Calculated properties

According to DFT (r2SCAN), In$_{2}$AlN$_{3}$ (indium aluminum nitride) [Cmc2$_{1}$] has a theoretical density of 6.08 g/cc, a decomposition energy ΔE$_{d}$ (compound minus competing phases) of 12 meV per atom and an E$_{coh}$ per atom of 4.39 eV per atom.